formula  space group  system  theory  remark  result
alpha-Al2O3  R-3c, #167  vacancy-yttrium pair (v_O–Y_Al), most stable configuration of each charge state  HSE  not checked against measurements  formation enthalpy change ΔH_f of the defect (q = +2, E_F = E_VBM) at -1.5% hydrostatic volumetric strain 294 meV; formation enthalpy change ΔH_f of the defect (q = +2, E_F = E_VBM) at +1.5% hydrostatic volumetric strain -301 meV; change in defect formation energy at -2% biaxial strain in the (001) plane for charge state +2, with the Fermi level at the VBM 471 meV; change in defect formation energy at +2% biaxial strain in the (001) plane for charge state +2, with the Fermi level at the VBM -232 meV; ΔE_form (-1% strain, uniaxial stress ∥ [100], q = +2, E_F at VBM, most stable orientation) 70 meV; ΔE_form (+1% strain, uniaxial stress ∥ [100], q = +2, E_F at VBM, most stable orientation) -58 meV
4H-SiC  P63mc  Si on C's site next to interstitial H, in its lowest form at each charge  HSE  not checked against measurements  formation enthalpy change ΔH_f of the defect (q = +1, E_F = E_VBM) at -1.5% hydrostatic volumetric strain 344 meV; formation enthalpy change ΔH_f of the defect (q = +1, E_F = E_VBM) at +1.5% hydrostatic volumetric strain -336 meV; change in defect formation energy at -2% biaxial strain in the (001) plane for charge state +1, with the Fermi level at the VBM 879 meV; change in defect formation energy at +2% biaxial strain in the (001) plane for charge state +1, with the Fermi level at the VBM -684 meV; ΔE_form (-1% strain, uniaxial stress ∥ [100], q = +1, E_F at VBM, most stable orientation) 220 meV; ΔE_form (+1% strain, uniaxial stress ∥ [100], q = +1, E_F at VBM, most stable orientation) -122 meV
diamond-cubic Ge  Fd-3m, #227  lithium-indium pair (Li_i–In_Ge), most stable configuration of each charge state  HSE  -  ΔE_f (q = 0) at a hydrostatic volume change ΔV/V_0 = -1.5% 120 meV; ΔE_f (q = 0) at a hydrostatic volume change ΔV/V_0 = +1.5% -117 meV; change in defect formation energy at -2% biaxial strain in the (001) plane, most favorable orientation, charge state 0 210 meV; change in defect formation energy at +2% biaxial strain in the (001) plane, most favorable orientation, charge state 0 -203 meV; strain-induced shift in formation energy for the lowest-energy defect orientation, uniaxial stress along [110], -1% strain, q = 0 44 meV; strain-induced shift in formation energy for the lowest-energy defect orientation, uniaxial stress along [110], +1% strain, q = 0 -57 meV
CuAu-I ordered In0.5Ga0.5As  -  niobium incorporated on the gallium sublattice, ordered alloy, lowest-energy configuration for each charge state  HSE  not checked against measurements  ΔE_f (q = 0) at a hydrostatic volume change ΔV/V_0 = -1.5% 47 meV; ΔE_f (q = 0) at a hydrostatic volume change ΔV/V_0 = +1.5% -44 meV; formation energy at -2% (001) biaxial strain relative to the unstrained crystal, q = 0 91 meV; formation energy at +2% (001) biaxial strain relative to the unstrained crystal, q = 0 -92 meV; ΔE_form(-1% strain, uniaxial stress ∥ [100], tetragonal cell, q = 0) 22 meV; ΔE_form(+1% strain, uniaxial stress ∥ [100], tetragonal cell, q = 0) -23 meV
monoclinic ZrO2  P2_1/c, #14  yttrium-carbon pair (Y_Zr–C_O), most stable configuration of each charge state  HSE  the supercell may bias an open shell's anisotropy; not checked against measurements  formation enthalpy change ΔH_f of the defect (q = +2, E_F = E_VBM) at -1.5% hydrostatic volumetric strain 64 meV; change in defect formation energy at -2% biaxial strain in the (001) plane for charge state +2, with the Fermi level at the VBM 200 meV; change in defect formation energy at +2% biaxial strain in the (001) plane for charge state +2, with the Fermi level at the VBM -360 meV; change in defect formation energy at -1% strain under uniaxial stress along [100], charge state +2, Fermi level at the VBM 12 meV; change in defect formation energy at +1% strain under uniaxial stress along [100], charge state +2, Fermi level at the VBM -24 meV
diamond cubic Si  Fd-3m  C on Si's site next to Pt on Si's site, in its lowest form at each charge  HSE  -  formation enthalpy change ΔH_f of the defect (q = -1, E_F = E_VBM) at -1.5% hydrostatic volumetric strain -263 meV; formation enthalpy change ΔH_f of the defect (q = -1, E_F = E_VBM) at +1.5% hydrostatic volumetric strain 252 meV; ΔE_f at -2% biaxial strain in the (001) plane, lowest-energy defect orientation, q = -1, E_F = E_VBM -691 meV; ΔE_f at +2% biaxial strain in the (001) plane, lowest-energy defect orientation, q = -1, E_F = E_VBM 115 meV; ΔE_form (-1% strain, uniaxial stress ∥ [110], q = -1, E_F at VBM, most stable orientation) -278 meV; ΔE_form (+1% strain, uniaxial stress ∥ [110], q = -1, E_F at VBM, most stable orientation) 0 meV
monoclinic HfO2  P2_1/c, #14  titanium-barium pair (Ti_Hf–Ba_Hf), most stable configuration of each charge state  HSE  the supercell may bias an open shell's anisotropy; not checked against measurements  formation enthalpy change ΔH_f of the defect (q = -3, E_F = E_VBM) at -1.5% hydrostatic volumetric strain 414 meV; formation enthalpy change ΔH_f of the defect (q = -3, E_F = E_VBM) at +1.5% hydrostatic volumetric strain -396 meV; change in defect formation energy at -2% biaxial strain in the (001) plane for charge state -3, with the Fermi level at the VBM 842 meV; change in defect formation energy at +2% biaxial strain in the (001) plane for charge state -3, with the Fermi level at the VBM -766 meV; change in defect formation energy at -1% strain under uniaxial stress along [100], charge state -3, Fermi level at the VBM 234 meV; change in defect formation energy at +1% strain under uniaxial stress along [100], charge state -3, Fermi level at the VBM -244 meV
zinc-blende GaAs  F-43m, #216  beryllium incorporated on the gallium sublattice, most stable configuration of each charge state  HSE  -  formation enthalpy change ΔH_f of the defect (q = -1, E_F = E_VBM) at -1.5% hydrostatic volumetric strain -92 meV; formation enthalpy change ΔH_f of the defect (q = -1, E_F = E_VBM) at +1.5% hydrostatic volumetric strain 86 meV; change in defect formation energy at -2% biaxial strain in the (001) plane for charge state -1, with the Fermi level at the VBM -225 meV; change in defect formation energy at +2% biaxial strain in the (001) plane for charge state -1, with the Fermi level at the VBM -8 meV; change in defect formation energy at -1% strain under uniaxial stress along [110], charge state -1, Fermi level at the VBM -94 meV; change in defect formation energy at +1% strain under uniaxial stress along [110], charge state -1, Fermi level at the VBM -1 meV
periclase (MgO)  -  titanium-lithium pair (Ti_Mg–Li_Mg), most stable configuration of each charge state  HSE  the supercell may bias an open shell's anisotropy; not checked against measurements  ΔE_f (q = 0) at a hydrostatic volume change ΔV/V_0 = -1.5% 9 meV; ΔE_f (q = 0) at a hydrostatic volume change ΔV/V_0 = +1.5% -10 meV; change in defect formation energy at -2% biaxial strain in the (001) plane, most favorable orientation, charge state 0 -22 meV; change in defect formation energy at +2% biaxial strain in the (001) plane, most favorable orientation, charge state 0 -70 meV; strain-induced shift in formation energy for the lowest-energy defect orientation, uniaxial stress along [110], -1% strain, q = 0 -5 meV; strain-induced shift in formation energy for the lowest-energy defect orientation, uniaxial stress along [110], +1% strain, q = 0 -16 meV
zinc-blende GaP  F-43m, #216  iridium incorporated on the gallium sublattice, most stable configuration of each charge state  HSE  not checked against measurements  formation enthalpy change ΔH_f of the defect (q = +1, E_F = E_VBM) at -1.5% hydrostatic volumetric strain -25 meV; formation enthalpy change ΔH_f of the defect (q = +1, E_F = E_VBM) at +1.5% hydrostatic volumetric strain 24 meV; ΔE_f at -2% biaxial strain in the (001) plane, lowest-energy defect orientation, q = +1, E_F = E_VBM -74 meV; ΔE_f at +2% biaxial strain in the (001) plane, lowest-energy defect orientation, q = +1, E_F = E_VBM 98 meV; ΔE_form (-1% strain, uniaxial stress ∥ [110], q = +1, E_F at VBM, most stable orientation) 35 meV; ΔE_form (+1% strain, uniaxial stress ∥ [110], q = +1, E_F at VBM, most stable orientation) -7 meV
zinc-blende CdTe  F-43m  F on Te's site, in its lowest form at each charge  HSE  not checked against measurements  formation enthalpy change ΔH_f of the defect (q = +1, E_F = E_VBM) at -1.5% hydrostatic volumetric strain 20 meV; formation enthalpy change ΔH_f of the defect (q = +1, E_F = E_VBM) at +1.5% hydrostatic volumetric strain -28 meV; ΔE_f at -2% biaxial strain in the (001) plane, lowest-energy defect orientation, q = +1, E_F = E_VBM 14 meV; ΔE_f at +2% biaxial strain in the (001) plane, lowest-energy defect orientation, q = +1, E_F = E_VBM 29 meV; ΔE_form (-1% strain, uniaxial stress ∥ [110], q = +1, E_F at VBM, most stable orientation) 6 meV; ΔE_form (+1% strain, uniaxial stress ∥ [110], q = +1, E_F at VBM, most stable orientation) 2 meV
wurtzite ZnO  P63mc  Ag on Zn's site next to Sn on Zn's site, in its lowest form at each charge  HSE  not checked against measurements  formation enthalpy change ΔH_f of the defect (q = +1, E_F = E_VBM) at -1.5% hydrostatic volumetric strain 251 meV; formation enthalpy change ΔH_f of the defect (q = +1, E_F = E_VBM) at +1.5% hydrostatic volumetric strain -248 meV; change in defect formation energy at -2% biaxial strain in the (001) plane for charge state +1, with the Fermi level at the VBM 520 meV; change in defect formation energy at +2% biaxial strain in the (001) plane for charge state +1, with the Fermi level at the VBM -527 meV; ΔE_form (-1% strain, uniaxial stress ∥ [100], q = +1, E_F at VBM, most stable orientation) 84 meV; ΔE_form (+1% strain, uniaxial stress ∥ [100], q = +1, E_F at VBM, most stable orientation) -70 meV
w-AlN  -  scandium-hafnium pair (Sc_Al–Hf_Al), most stable configuration of each charge state  HSE  not checked against measurements  formation enthalpy change ΔH_f of the defect (q = +1, E_F = E_VBM) at -1.5% hydrostatic volumetric strain 297 meV; formation enthalpy change ΔH_f of the defect (q = +1, E_F = E_VBM) at +1.5% hydrostatic volumetric strain -287 meV; change in defect formation energy at -2% biaxial strain in the (001) plane for charge state +1, with the Fermi level at the VBM 610 meV; change in defect formation energy at +2% biaxial strain in the (001) plane for charge state +1, with the Fermi level at the VBM -631 meV; ΔE_form (-1% strain, uniaxial stress ∥ [100], q = +1, E_F at VBM, most stable orientation) 101 meV; ΔE_form (+1% strain, uniaxial stress ∥ [100], q = +1, E_F at VBM, most stable orientation) -116 meV
A-type La2O3  -  vacancy-fluorine pair (v_O–F_O), most stable configuration of each charge state  HSE  the spin is unsure; the supercell may bias an open shell's anisotropy; not checked against measurements  formation enthalpy change ΔH_f of the defect (q = -3, E_F = E_VBM) at -1.5% hydrostatic volumetric strain 144 meV; formation enthalpy change ΔH_f of the defect (q = -3, E_F = E_VBM) at +1.5% hydrostatic volumetric strain -168 meV; change in defect formation energy at -2% biaxial strain in the (001) plane for charge state -3, with the Fermi level at the VBM 352 meV; change in defect formation energy at +2% biaxial strain in the (001) plane for charge state -3, with the Fermi level at the VBM -754 meV; ΔE_form (-1% strain, uniaxial stress ∥ [100], q = -3, E_F at VBM, most stable orientation) -70 meV; ΔE_form (+1% strain, uniaxial stress ∥ [100], q = -3, E_F at VBM, most stable orientation) -101 meV
bixbyite In2O3  -  fluorine-tin pair (F_i–Sn_In), most stable configuration of each charge state  HSE  not checked against measurements  ΔE_f (q = 0) at a hydrostatic volume change ΔV/V_0 = -1.5% 66 meV; ΔE_f (q = 0) at a hydrostatic volume change ΔV/V_0 = +1.5% -64 meV; change in defect formation energy at -2% biaxial strain in the (001) plane, most favorable orientation, charge state 0 107 meV; change in defect formation energy at +2% biaxial strain in the (001) plane, most favorable orientation, charge state 0 -77 meV; strain-induced shift in formation energy for the lowest-energy defect orientation, uniaxial stress along [110], -1% strain, q = 0 -18 meV; strain-induced shift in formation energy for the lowest-energy defect orientation, uniaxial stress along [110], +1% strain, q = 0 -47 meV
C  Fd-3m  Sn on C's site next to interstitial C, in its lowest form at each charge  HSE  depends on the cell's size; the spin is unsure  ΔE_f (q = 0) at a hydrostatic volume change ΔV/V_0 = -1.5% 1186 meV; ΔE_f (q = 0) at a hydrostatic volume change ΔV/V_0 = +1.5% -1156 meV; change in defect formation energy at -2% biaxial strain in the (001) plane, most favorable orientation, charge state 0 2005 meV; change in defect formation energy at +2% biaxial strain in the (001) plane, most favorable orientation, charge state 0 -3102 meV; strain-induced shift in formation energy for the lowest-energy defect orientation, uniaxial stress along [110], -1% strain, q = 0 456 meV; strain-induced shift in formation energy for the lowest-energy defect orientation, uniaxial stress along [110], +1% strain, q = 0 -848 meV
sphalerite ZnSe  -  gold incorporated on the zinc sublattice, most stable configuration of each charge state  HSE  not checked against measurements  ΔE_f (q = 0) at a hydrostatic volume change ΔV/V_0 = -1.5% 32 meV; ΔE_f (q = 0) at a hydrostatic volume change ΔV/V_0 = +1.5% -30 meV; change in defect formation energy at -2% biaxial strain in the (001) plane, most favorable orientation, charge state 0 -29 meV; change in defect formation energy at +2% biaxial strain in the (001) plane, most favorable orientation, charge state 0 -146 meV; strain-induced shift in formation energy for the lowest-energy defect orientation, uniaxial stress along [110], -1% strain, q = 0 -16 meV; strain-induced shift in formation energy for the lowest-energy defect orientation, uniaxial stress along [110], +1% strain, q = 0 -39 meV
zinc-blende ZnTe  -  tellurium divacancy (v_Te–v_Te), most stable configuration of each charge state  HSE  not checked against measurements  formation enthalpy change ΔH_f of the defect (q = +2, E_F = E_VBM) at -1.5% hydrostatic volumetric strain 95 meV; formation enthalpy change ΔH_f of the defect (q = +2, E_F = E_VBM) at +1.5% hydrostatic volumetric strain -114 meV; ΔE_f at -2% biaxial strain in the (001) plane, lowest-energy defect orientation, q = +2, E_F = E_VBM 201 meV; ΔE_f at +2% biaxial strain in the (001) plane, lowest-energy defect orientation, q = +2, E_F = E_VBM 15 meV; ΔE_form (-1% strain, uniaxial stress ∥ [110], q = +2, E_F at VBM, most stable orientation) 104 meV; ΔE_form (+1% strain, uniaxial stress ∥ [110], q = +2, E_F at VBM, most stable orientation) -11 meV